{"formula": "Ba6Se3SCl2", "sg": "C2/m", "xc": "r²SCAN+rVV10", "bare plasma frequency ωpl [eV]": 3.21, "root-mean-square Fermi velocity [×10⁵ m/s]": 6.46, "ρ0 × λ [×10⁻¹⁶ Ω m²]": 31.7, "minimum plasma frequency [eV]": 3.05, "maximum plasma frequency [eV]": 3.32, "resistivity–mean free path product along the best axis [×10⁻¹⁶ Ω m²]": 29.8}
{"formula": "trigonal Cu₂LuNaP₂", "sg": "P3̄m1, #164", "xc": "r²SCAN", "ΔEf [eV atom⁻¹]": -0.82}
{"formula": "triclinic C₂₀H₁₄S₂", "sg": "P1̄, #2", "xc": "r²SCAN+rVV10 shifted to the HSE06 gap", "589 nm refractive index along an indicatrix axis inclined at 31° to b": 1.84, "n(589 nm) at 33° from c": 1.96, "refractive index at 589 nm in a direction 55° from the a axis": 2.16}
{"formula": "monoclinic Na₂O₃Ru", "sg": "C2/c, #15", "xc": "r²SCAN", "shear modulus [GPa]": 63.5, "Young's modulus of elasticity [GPa]": 159, "Poisson's ratio ν": 0.25, "ρ_calc [g/cm3]": 4.86, "bulk modulus −V(∂P/∂V) [GPa]": 105, "universal anisotropy index (5G_V/GR + KV/KR − 6)": 0.36}